Simulation summary

- Sb2Se3 (#14), isolated sheet, 2-layer stack: TM hole mass (harmonic mean over directions) 0.428 m_e
- AgCuK4Sb2 (#12): DFT (LDA) hole mass (harmonic mean over directions) 1.621 m_e
- HfZnO3 (#161): DFT-PBEsol hole mass (harmonic mean over directions) 2.681 m_e
- MgCaSrP2 (#36): rev-vdW-DF2 hole mass (harmonic mean over directions) 0.446 m_e
- MgSiO3 (#8): DFT-PBEsol (remark: doubtful) hole mass (harmonic mean over directions) 1.573 m_e
- GaPd2Ti2Sb (#122): DFT-PBEsol hole mass (harmonic mean over directions) 1.012 m_e
- ordered Mg0.5Hg0.5Se0.25Te0.75 (#6): BLYP+D3 hole mass (harmonic mean over directions) 0.342 m_e
- Cu4ScInAl2Se8 (Amm2): DFT-PBEsol hole mass (harmonic mean over directions) 0.231 m_e, energy of mixing from Cu2ScAlSe4 and Cu2InAlSe4 in the I-42m structure 0.461 meV/atom
- Sn2PtS2Se4 (Cm): GLLB-SC (remark: doubtful) hole mass (harmonic mean over directions) 0.683 m_e
- Tl3Rb6As2P (#5): DFT-PBEsol (remark: doubtful: the gap is so narrow that the bands may be inverted) hole mass (harmonic mean over directions) 0.535 m_e
- ordered CsK0.5Rb0.5Te2Se (#8): DFT-PBEsol (remark: doubtful: the gap is so narrow that the bands may be inverted) hole mass (harmonic mean over directions) 0.310 m_e
- ordered IrAsTe0.25Se0.75 (#146): DFT-PBEsol hole mass (harmonic mean over directions) 0.422 m_e, shear modulus (Hill average) 101.9 GPa, Young's modulus (Hill average) 254.6 GPa, highest zone-centre vibration of the computed cell 274.7 cm⁻¹, median energy of the optical transitions 3.570 eV, energy of mixing from IrAsTe and IrAsSe in the P213 structure 20.52 meV/atom